DFT results

SnSrK2S4 in I-42m by r²SCAN+D3(BJ) (remark: without LO-TO splitting) → highest-frequency Γ mode without LO–TO splitting 334 1/cm
IrNbTa2 in Fm-3m by r2SCAN meta-GGA (remark: without LO-TO splitting) → highest-frequency Γ mode without LO–TO splitting 239 1/cm
Cd5Be3S8 in R3m by PET-MAD-S 1.6 (machine-learned potential) (remark: without LO-TO splitting) → highest-frequency Γ mode without LO–TO splitting 651 1/cm
NaSbSe2 in R-3m, +0.75% equibiaxial strain in (11-20) by PET-OMat-S (machine-learned potential) (remark: without LO-TO splitting) → highest-frequency Γ mode without LO–TO splitting 180 1/cm
AlCu2ScO4 in P-3m1 by PET-OMat-S (machine-learned potential) (remark: without LO-TO splitting) → highest-frequency Γ mode without LO–TO splitting 735 1/cm
TaSe2 in P-6m2, -1% biaxial strain in the (0001) plane by r²SCAN+D3(BJ) (remark: without LO-TO splitting) → highest-frequency Γ mode without LO–TO splitting 275 1/cm
CuV3 in Cmmm by GGA-PBEsol (remark: without LO-TO splitting) → highest-frequency Γ mode without LO–TO splitting 282 1/cm
CdRuSrH6 in R3m by PET-OMat-S+D3(BJ) (machine-learned potential) (remark: without LO-TO splitting) → highest-frequency Γ mode without LO–TO splitting 1815 1/cm
Ba4SeTe3 in Pmmm, -0.8% biaxial strain in the (001) plane by r2SCAN meta-GGA (remark: without LO-TO splitting) → highest-frequency Γ mode without LO–TO splitting 122 1/cm
AlRu2Si in Fm-3m, +1% strain along [110], no Poisson relaxation by HSE06 hybrid DFT (remark: without LO-TO splitting) → highest-frequency Γ mode without LO–TO splitting 360 1/cm
CdZnSSe in R3m by Stillinger-Weber (force field) (remark: without LO-TO splitting) → highest-frequency Γ mode without LO–TO splitting 442 1/cm
IrBi2 in Fm-3m by GGA-PBEsol (remark: without LO-TO splitting) → highest-frequency Γ mode without LO–TO splitting 121 1/cm
LiCuGa2Se2S2 in C2, -1.2% biaxial strain in the (010) plane by GGA-PBEsol (remark: without LO-TO splitting) → highest-frequency Γ mode without LO–TO splitting 425 1/cm
TiZrHfS6 in P3m1, -1.5% axial strain in the [11-20] direction by rVV10 (remark: without LO-TO splitting) → highest-frequency Γ mode without LO–TO splitting 350 1/cm
MoTiNb2 in C2/m by GGA-PBEsol (remark: without LO-TO splitting) → highest-frequency Γ mode without LO–TO splitting 232 1/cm
Sc2CuO in R3m, +3% equibiaxial strain in (0001), other strain components zero by GGA-PBEsol (remark: without LO-TO splitting) → highest-frequency Γ mode without LO–TO splitting 331 1/cm
Al3V2 in C2/m, +2% strain along [001], no Poisson relaxation by r2SCAN meta-GGA (remark: without LO-TO splitting) → highest-frequency Γ mode without LO–TO splitting 364 1/cm
AuNb2C in R-3m, +1.5% equibiaxial strain in (10-10) by GGA-PBEsol (remark: without LO-TO splitting) → highest-frequency Γ mode without LO–TO splitting 671 1/cm
Ga2MgSeS2Te in P1 by r2SCAN meta-GGA (remark: without LO-TO splitting) → highest-frequency Γ mode without LO–TO splitting 337 1/cm
ordered Cd0.5Zn0.5Te in Pmc21, under +4.5% shear between [100] and [001] by GGA-PBEsol (remark: without LO-TO splitting) → highest-frequency Γ mode without LO–TO splitting 180 1/cm
Ti3C in R-3c, on the lattice of Ti3O by GFN1-xTB (tight binding) (remark: without LO-TO splitting) → highest-frequency Γ mode without LO–TO splitting 473 1/cm
Sr2AuAl in R3m by GGA-PBEsol (remark: without LO-TO splitting) → highest-frequency Γ mode without LO–TO splitting 265 1/cm
ScHgRbF6 in P312, -2.4% axial strain in the [11-20] direction by r2SCAN meta-GGA (remark: without LO-TO splitting) → highest-frequency Γ mode without LO–TO splitting 479 1/cm
Pb8SSe6Te in Cmmm by GGA-PBEsol (remark: without LO-TO splitting) → highest-frequency Γ mode without LO–TO splitting 173 1/cm